Calculated properties

Calculations on Cd3 Hg6 S4 Te6 Zn1 (Pm) with DFT-r2SCAN yield an average nearest-neighbor distance around Cd (CN = 4) of 2.660 angstrom and an average nearest-neighbor distance around Zn (CN = 4) of 2.576 angstrom.
Calculations on Cd3 Ge4 N8 Zn1 (P1) with DFT-HSE06 yield an average nearest-neighbor distance around Cd (CN = 4) of 2.251 angstrom.